Calculated properties

trigonal In1 N6 Sc4 Y1 (P3m1, trigonal)
functional: DFT-PBEsol
remark: doubtful
total (electronic + ionic) dielectric constant: 54

monoclinic K2 Nb1 O6 Ta1 (Cm, monoclinic)
functional: DFT-PBEsol
total (electronic + ionic) dielectric constant: 104
experiment: KTa0.50Nb0.50O3 (alloy): static permittivity = 290 (at 12.5 GHz, 350 nm film on R-plane sapphire, resonant cavity)

triclinic Li1 O4 Se1 (P-1, triclinic)
functional: DFT-PBEsol
total (electronic + ionic) dielectric constant: 7

SiO2 (Ia-3d)
functional: DFT-PBEsol
total (electronic + ionic) dielectric constant: 4
experiment: SiO2 (amorphous, fused quartz): static permittivity = 3.78 (at 1 kHz)

cubic In1 N4 Sc3 (Pm-3m, cubic)
functional: DFT-PBEsol
remark: doubtful
total (electronic + ionic) dielectric constant: 67

rhombohedral C1 Li1 N1 O1 (R3m, rhombohedral)
functional: DFT (r2SCAN)
total (electronic + ionic) dielectric constant: 8

InGa3Al2N6 (C222), -2% biaxial strain in the (001) plane
functional: DFT-PBEsol
total (electronic + ionic) dielectric constant: 10

rhombohedral Ga1 Lu1 O3 (R3m, rhombohedral)
functional: DFT-PBEsol
total (electronic + ionic) dielectric constant: 52